Calculated properties

When TaRu3 (space group P63/mmc, no. 194) is calculated with HSEsol, the mean atomic volume is 14.1 A^3/atom.